Computed values

compound  symmetry  functional  remark  energy of mixing from Ba2MnTeO6 and Sr2MnTeO6 in the Fm-3m structure [meV/atom]
BaSrMnTeO6  F-43m  HSE12s  not the ground state; doubtful: the cell and its end members may not have kept one structure  5.900